Formula & Space group & System & Method & Remark & Result & expt. \\
\hline
SrRh2Ge2 & I4/mmm & - & BLYP & - & volume 20.9 Å³/atom & - \\
antiperovskite tetramanganese nitride & - & under an applied pressure of 3 GPa & MACE-MPA-0 (machine-learned potential) & without LO-TO splitting & highest zone-center phonon frequency 655 cm-1 & - \\
CsVN2 & Fd-3m & - & PBEsol & - & calculated band gap 0.56 eV & - \\
K2SnH6 & P-3m1, no. 164 & - & LDA & - & volume 12.8 Å³/atom & - \\
In2GaTe2Se & P-3m1 & - & r2SCAN & - & Drude plasma energy (mean over directions) 5.863 eV; Drude plasma energy (in the basal plane) 5.976 eV; Drude plasma energy (along c) 5.630 eV; resistivity times mean free path, ρλ (mean over directions) 13.34 10⁻¹⁶ Ω m²; resistivity times mean free path, ρλ (in the basal plane) 12.94 10⁻¹⁶ Ω m²; resistivity times mean free path, ρλ (along c) 14.22 10⁻¹⁶ Ω m² & - \\
PtCdAgZn & P4mm, no. 99 & constrained to the PtAuAgZn lattice & PBEsol & - & resistivity from phonons at 300 K (in the basal plane) 5.910 μΩ cm; resistivity from phonons at 300 K (along c) 5.764 μΩ cm; electron-phonon coupling constant λ 0.240; electrons' mean free path at 300 K 19.50 nm & - \\
wurtzite magnesium telluride & P63mc, no. 186 & under biaxial strain of -1.5% in the (0001) plane & PBEsol & - & lowest optical phonon at the zone centre (negative if imaginary) 34.53 cm⁻¹; mean lattice thermal conductivity at 300 K 7.308 W/(m K); lattice thermal conductivity across the c axis at 300 K 6.805 W/(m K); lattice thermal conductivity along the c axis at 300 K 8.316 W/(m K); mean lattice thermal conductivity at 300 K with a single isotope of each element 7.505 W/(m K) & - \\
W3MoS4Te4 & P3m1, no. 156 & under biaxial strain of -2% in the (0001) plane & rVV10 & - & lowest optical phonon at the zone centre (negative if imaginary) 14.68 cm⁻¹ & - \\
In2SnTe5 & P1, no. 1 & - & PBEsol & - & volume 37.5 Å³/atom & - \\
RuGaGe & F-43m, no. 216 & - & HISS & - & calculated band gap 0.00 eV & - \\
Sr3Ti2SnO9 & P-3m1, no. 164 & uniaxial strain ∥ [11-20]: -3.6%, transverse dimensions constant & PBEsol & - & calculated band gap 2.61 eV & - \\
gallium antimonate & P21/c, no. 14 & - & r2SCAN & - & density 6.536 g/cm³; mean distance to the nearest neighbour 1.967 Å; lattice constant a 5.515 Å; lattice constant b 4.626 Å; lattice constant c 5.553 Å; β of the conventional cell 113.6 ° & GaSbO4 (tetragonal, P42/mnm): density = 6.57 g/cm³ \\
CdBe2S3 & I-4m2 & - & LDA & - & shear modulus (Hill average) 41.78 GPa; Young's modulus (Hill average) 108.3 GPa; elastic constant C11 149.6 GPa; elastic constant C12 37.78 GPa; elastic constant C13 70.66 GPa & - \\
NaSnS2 & R-3m, no. 166 & - & r2SCAN+SOC & - & formation energy -0.82 eV/atom & - \\
ordered Zn0.25Cd0.75O & Pmmm, no. 47 & - & AM05 & - & density of states within about 0.2 eV of the Fermi level 0.117 states/eV per atom & - \\
SrAgIn2Ge & I4mm & - & PET-MAD-S 1.6 (machine-learned potential) & - & bulk modulus 53 GPa & - \\